InGaZnO₄ in the amorphous state, O atom (bonded to 1 In, 1 Ga and 2 Zn; 3.48 Å from the defect) at an O vacancy (charge 0; the missing O was bonded to 1 In and 3 Ga; nearest metals Ga at 1.8 Å, Ga at 2.3 Å, Ga at 2.3 Å, In at 2.4 Å and Ga at 3.6 Å) by LAK on r²SCAN geometries (remark: such values missed their lab check; a learned potential made the glass; it may ionize in a larger cell) → oxygen-17 quadrupolar coupling C_Q 3.33 MHz
one extra Cu atom in amorphous SiC:H containing 42% H, net charge +1, mean of the cells by r²SCAN (remark: the glass is a bond-switching model) → net spin moment at the transition state of migration 0 μB, minimum Cu–neighbour separation at the saddle point of the migration path 1.63 Å, strain energy of the glass at the transition state of migration 1.06 eV
pristine W(110), reaction IMe → C5H7N2* + H* (by C-H scission; IMe = 1,3-dimethylimidazol-2-ylidene), 1.13 nm² surface unit cell by r²SCAN+rVV10 (remark: not checked against measurements) → annealed-surface reaction energy, separated reactants to adsorbed products -4.50 eV
reaction Ru(Me-amd)2(CO)2(g) → Ru(s) + 9/2 C(s) + CO2(g) + 2 N2(g) + 9/2 CH4(g), Me-amd: N,N'-dimethylacetamidinate by RPBE//rev-vdW-DF2 (remark: this method missed its lab check, putting depositions too far uphill) → reaction energy (electronic) -4.24 eV, reaction Gibbs energy at 200 °C with all gaseous species at partial pressures of 1 bar -8.56 eV, reaction Gibbs energy at 300 °C with all gaseous species at partial pressures of 1 bar -9.35 eV, reaction Gibbs energy at 400 °C with all gaseous species at partial pressures of 1 bar -10.13 eV
diamond-cubic Ge (Fd-3m), Mn on Ge's site, in its lowest form at each charge by DD-r²SCAN → isotropic elastic dipole in charge state -2 with the Fermi level at the VBM (positive for lattice expansion) 3.6 eV
monoclinic (P21/c) ZrO2 with Y on 6.25% of the cation sites and compensating vacancies on 1.56% of the O sites, clamped to the polar phase's (001) plane at +3% biaxial strain, in its own lowest orientation, one quasi-random Zr30Y2O63 cell by r²SCAN (remark: not checked against measurements) → pseudocubic short-axis length 5.154 Å, intermediate-length cell edge in the pseudocubic setting 5.240 Å, long-axis lattice parameter of the pseudocubic cell 5.454 Å
clean TiN (100) facet, reaction [C4H10O3P]* + Ru(PhEt)(Et-chd) → [C4H10O3P]Ru(PhEt)* + Et-chd (Ru(PhEt)(Et-chd) = (1-ethyl-1,4-cyclohexadiene)(ethylbenzene)ruthenium) at a full inhibitor layer of butylphosphonic acid (bound by BuPO3H2 → PC4H10O3* + ½ H2; 5.6 per nm²), 1.78 nm² surface unit cell by r²SCAN+rVV10 (remark: not checked against measurements; from a constrained structure, not a true saddle) → TS energy relative to separated reactants 8.41 eV
polar orthorhombic (Pca21) ZrO2 with uncompensated vacancies on 1.56% of the O sites, (111) film at +2% biaxial strain, Zr32O63 cell, single domain, axis 1 the long one and 3 along the polarization as counted from fluorite by LDA (remark: not checked against measurements) → piezoelectric charge constant d33,f of a clamped film, perpendicular to the film plane -0.49 pm/V
the aqueous cleavage of the Ge-Ge bond of GeH2(OH)-GeH3 (a cluster model of germanium) by HF2⁻, 3 further explicit waters, etchant at 1 mol/L, direct path with no adduct by ωB97M-V/C-PCM//B3LYP-D4 (remark: this method missed its lab check) → relative Gibbs energy of the pre-reactive complex (25 °C, separated reactants as zero) 22.2 kJ/mol, intermediate free energy referenced to the free reactants (bond broken, entering group bonded to the centre, 25 °C) 112.8 kJ/mol, Gibbs energy ΔG of transition state 2 (transfer of hydrogen) relative to the infinitely separated reactants at 25 °C 123.4 kJ/mol, relative free energy of the product complex (PC) at 25 °C, with the sum of the isolated reactants set to zero 1.2 kJ/mol
Al(C₂H₅)Br₂ surface species on an Al₃Ti(110) slab with aluminum termination by detailed balance with unit sticking on optB88-vdW//rev-vdW-DF2 (remark: the same calculation in rev-vdW-DF2 missed its lab check on binding energies; some starts fell apart, so it may be short-lived) → log10 of the rate constant for desorption in s⁻¹ at 200 °C -2.1, log10 of the rate constant for desorption in s⁻¹ at 300 °C 1.4, log10 of the rate constant for desorption in s⁻¹ at 400 °C 3.7
an O vacancy in amorphous In-Ga-Zn oxide (In:Ga:Zn = 3:2:1), mean over 3 sites with 1 In + 2 Ga around the O site by HSE06 (remark: a learned potential made the glass; not checked against measurements; the RPA puts such levels lower in energy; some of its traps are shallow in r2SCAN, and may ionise in a larger cell) → (+2/0) charge transition level below the CBM -0.50 eV, thermodynamic +2/0 transition level measured down from the CBM, both charges on a single site -0.47 eV
amorphous In-Ga oxide (In:Ga = 3:1), O atom (bonded to 4 In; 3.98 Å from the defect) at an O vacancy (charge +2; the missing O was bonded to 3 In; nearest metals In at 2.3 Å, In at 2.4 Å, In at 2.5 Å, In at 2.8 Å and Ga at 3.7 Å) by r²SCAN (remark: such values missed their lab check; a learned potential made the glass) → oxygen-17 quadrupolar coupling C_Q 3.07 MHz, asymmetry parameter of the nuclear quadrupole interaction 0.52
Ga₂NiLa (Cmmm), relaxed using the r2SCAN functional, a the shortest axis and b the longest by GGA-PBEsol → average Fermi velocity 4.13 ×10⁵ m/s
gas-phase reaction Ti(nBu)(NMe2)3 → TiH(NMe2)3 + C4H8, C4H8: 1-butene by ωB97M-V (remark: not checked against measurements) → ΔH‡_298K for a single step 147.3 kJ/mol, Gibbs free energy of activation at 298 K and 1 bar (one step) 153 kJ/mol, Gibbs free energy of activation at 500 K and 1 bar (one step) 156 kJ/mol, Gibbs free energy of activation at 700 K and 1 bar (one step) 158 kJ/mol, entropy of activation at 298 K and 1 bar (one step) -18 J/(mol K)
a-In-Ga-O (cation ratio In:Ga = 1:2), Ga atom (bonded to 4 O; 3.99 Å from the defect) at an O vacancy (charge 0; the missing O was bonded to 2 In and 2 Ga; nearest metals Ga at 1.5 Å, In at 1.9 Å, In at 2.3 Å, Ga at 2.5 Å and Ga at 3.4 Å) by HSE06 on r²SCAN geometries (remark: such values missed their lab check; a learned potential made the glass) → C_Q(⁷¹Ga) 16.3 MHz
gaseous BF3(PMe3), name: trifluoro(trimethylphosphine)boron by ωB97M-V//ωB97X-D3(BJ) (remark: not checked against measurements) → VIE 10.19 eV, IE_ad (cation made up of loosely associated fragments) 8.31 eV
Ti(CH₂)Cl₃ adsorbate on (021)-oriented C49 TiSi₂ terminated by its Si plane (lattice constants a < c < b) by optB88-vdW//rev-vdW-DF2 (remark: the same calculation in rev-vdW-DF2 missed its lab check) → formation energy relative to Ti(s), CH₄(g), HCl(g) and H₂(g) -4.42 eV
gas-phase reaction [InH2(NEt2)]2 → 2 InH2(NEt2) by a collision-limit estimate on ωB97M(2)//PBE0-D3(BJ) (remark: not checked against measurements) → log10 of an upper bound on the high-pressure rate constant in s⁻¹ at 200 °C -1.9, log10 of an upper bound on the high-pressure rate constant in s⁻¹ at 300 °C 2.1, log10 of an upper bound on the high-pressure rate constant in s⁻¹ at 400 °C 4.9
amorphous HfO₂ surface bearing 6.7 OH groups per nm², reaction O-H* + HfCp(NMe2)3 → O-Hf(C5H5)(NMe2)2* + HNMe2 (HfCp(NMe2)3 = (cyclopentadienyl)tris(dimethylamido)hafnium) at a full inhibitor layer of (dimethylamino)trimethylsilane (bound by SiMe3(NMe2) + H* → SiC3H9* + C2H7N; 2.5 per nm²), 1.19 nm² surface unit cell by optB88-vdW//r²SCAN+rVV10 (remark: not checked against measurements; a surface atom is drawn up, over an unknown barrier; one patch of a glass that a learned potential made) → energy change of reaction from isolated reactants to adsorbed products -0.03 eV
MgO (Fm-3m), Al on Mg's site by HSE06 + a hydrogenic model with r²SCAN's band mass (remark: the host's gap may be too narrow; this method missed its lab check) → (+1/0) charge transition level above the VBM 6.49 eV, (+1/0) charge transition level below the CBM 0.05 eV
MoSi₂ (C11b), (114)[11̄0] symmetric tilt GB, P on Si site, X_Si substitutional at the GB, distance to GB plane 2.0 Å, one X atom per 0.81 nm² by r²SCAN (remark: not checked against measurements) → solute binding energy relative to a substitutional site in bulk MoSi₂, negative if bound -0.44 eV
2H polytype of WS₂ (P63/mmc) with nitrogen replacing 6.25% of the sulfur (2.3×10²¹ dopant atoms per cm³), bulk layered structure, periodically repeated neutral impurities, r2SCAN+rVV10 lattice of the pure host, spin-orbit coupling not included by HSE06 on r²SCAN+rVV10 geometries (remark: not checked against measurements; its carriers are neither clearly free nor bound) → energy of the conduction valley at 0.25 of the way from K to H relative to the band edge (undoped host) 0.126 eV, change on doping in the energy of the conduction valley at 0.25 of the way from K to H relative to the band edge -0.287 eV
gaseous Mo(NtBu)(OH)2⁻, doublet, anion of: (tert-butylimido)dihydroxomolybdenum by ωB97X-D3(BJ) → distance between Mo and N 1.732 Å, distance from central Mo to ligand O 1.960 Å, N–Mo–O valence angle 121 °, O–Mo–O valence angle 118 °
adsorbed HBr on an unsupported MoS₂ monolayer, molecular adsorption, coverage 0.72 nm⁻² by RPA@PBEsol//r²SCAN+rVV10 (remark: not checked against measurements) → electronic adsorption energy ΔE_ads, exothermic negative -0.12 eV
adsorbed MoO₂Cl₂ on hydroxylated hexagonal-phase La₂O₃(0001) with a hydroxyl density of 10.0 OH nm⁻², molecular adsorption, coverage 0.83 nm⁻² by r²SCAN+rVV10 (remark: partly dissociated, with a bond stretched by over 18%; one of several forms of this termination; the surface is metastable, as it has a lower form; a bond of the surface opens) → surface preparation energy (distortion to the adsorption geometry) 2.43 eV, E(adsorbate in adsorbed geometry) − E(relaxed free adsorbate) 2.74 eV, interaction energy of the strained adsorbate and surface in the distortion/interaction analysis -8.34 eV, ΔE_c,nl on adsorption (nonlocal dispersion term) -0.52 eV, change in zero-point energy upon adsorption 0.03 eV, ω_max of the adsorbate (harmonic) 956 cm⁻¹
single tantalum adatom at a close-packed step of Mo(110) by GGA-PBEsol → adsorption energy difference between the foot of the step and the terrace (step minus terrace, negative if the step is favored) -0.957 eV
reaction Ni(Me-amd)* + H* → Ni* + HMe-amd* on Si-terminated NiSi2(111), HMe-amd: N,N'-dimethylacetamidine, Me-amd: N,N'-dimethylacetamidinate by harmonic transition-state theory on RPBE//rev-vdW-DF2 → log10 of the forward rate constant in s⁻¹ at 200 °C, per site at unit coverages -2.9, log10 of the forward rate constant in s⁻¹ at 300 °C, per site at unit coverages -0.1, log10 of the forward rate constant in s⁻¹ at 400 °C, per site at unit coverages 1.9, lg(k_rev/s⁻¹) at 300 °C, site-normalised, unit coverages 6.4
reaction TaF₃(NH₂)(g) + e⁻ → TaF₃(g) + NH₂⁺(g) + 2e⁻ by CCSD(T)//ωB97X-D3(BJ) (remark: not checked against measurements) → thermochemical onset at 0 K 14.73 eV
R3m-structured InGaZnO₄ with 7.7×10²⁰ Al atoms per cubic centimeter in place of 6.25% of its Zn atoms, Ga and Zn on separate crystal planes, periodically arranged neutral dopants, cell fixed to the undoped r2SCAN one, spin-orbit interaction omitted by TASK on r²SCAN geometries (remark: the same calculation in HSE06 missed its lab check) → calculated E_g(doped) − E_g(undoped), taken between host-like band edges 0.011 eV
intermediate in the aqueous oxidation of the Si-Si bond of SiH2(OH)-Si(OH)3 (a cluster model of silicon) by peracetic acid, 3 further explicit waters, etchant at 1 mol/L, multistep oxidation; at this point: with the bond whole by B3LYP-D4/C-PCM → Si(central)–Si(leaving) bond length 2.380 Å
NbC (Fm3̄m), coherent (111) twin boundary with cations at the boundary plane by LDA on r²SCAN geometries (remark: not checked against measurements) → fault energy per unit area 165 mJ/m²
the aqueous cleavage of the Si-O bond of Si(OH)2F-OSi(OH)3 (a cluster model of SiO2) by water (helped by H2SO4), 3 further explicit waters, etchant at 1 mol/L, its parts already together, associative path by ωB97M-V/SMD//B3LYP-D4 (remark: this method missed its lab check; the change with temperature is unreliable) → Gibbs free energy barrier at 80 °C (largest rise from the reactants or any preceding minimum) 76.4 kJ/mol, log₁₀(k_TST/s⁻¹) per bond (80 °C, [preassociated etchant] = 1 M) 1.6, Gibbs free energy barrier at 160 °C (largest rise from the reactants or any preceding minimum) 95.6 kJ/mol, log₁₀(k_TST/s⁻¹) per bond (160 °C, [preassociated etchant] = 1 M) 1.4